r2SCAN+U+rVV10 predicts that a (2 1 1)-oriented surface of Cu3(BO3)2 (I-4) (remark: may be polar) has a specific surface energy of 1.1 J/m^2. r2SCAN meta-GGA gives a (1 0 0)-oriented surface of Pb2CoTaO6 (Fm-3m) (no spin) a specific surface energy of 1.0 J/m^2.